First-principles data

crystal & symmetry & theory & result \\
\hline
La2Au4ZnGe3 & P-4m2 & DFT-r2SCAN & Im ε_inter at ħω = 0.5 eV 86; Im ε_inter at ħω = 0.75 eV 34; Im ε_inter at ħω = 1 eV 23; Im ε_inter at ħω = 1.25 eV 17; Im ε_inter at ħω = 1.5 eV 16; Im ε_inter at ħω = 2 eV 19 \\
LaYIr2P2O2 & P4mm & DFT-r2SCAN & formation energy -2.17 eV atom⁻¹ \\
Sr3CaV4O12 & Cm & r2SCAN+U & average partial charge on strontium by Bader partitioning 1.63 e; average partial charge on calcium by Bader partitioning 1.64 e; average partial charge on vanadium by Bader partitioning 2.20 e; average partial charge on oxygen by Bader partitioning -1.28 e \\
Ba2PbIrO6 & C2/m & DFT-r2SCAN & net magnetic moment μ 0.00 μB per atom \\
Ag8ZnGa2 & C2/m & DFT-r2SCAN & theoretical VBM–CBM gap 0.00 eV \\
La8Ga2Sb & C2/m & DFT-r2SCAN & average atomic basin volume of lanthanum from Bader analysis 29.7 Å^3; average atomic basin volume of gallium from Bader analysis 31.0 Å^3; average atomic basin volume of antimony from Bader analysis 42.9 Å^3 \\
Sr2Pd3In6 & P-62m & DFT-r2SCAN & palladium 4d occupation number per atom 9.4; occupied Pd 4d band center relative to the Fermi level -2.93 eV; indium 5s occupation number per atom 1.2; occupied In 5s band center relative to the Fermi level -5.35 eV; indium 5p occupation number per atom 2.1; occupied In 5p band center relative to the Fermi level -2.66 eV \\
FrLuF4 & C2/c & DFT-r2SCAN & electron effective mass mn* (density of states) 0.50 mₑ; Nc at 300 K 8.9e+18 per cm³; energy difference between the first and second conduction bands 1.59 eV; valence-band hole effective mass 21 mₑ; density of states effective mass of holes 22 mₑ; effective DOS Nv (T = 300 K) 2.5e+21 per cm³ \\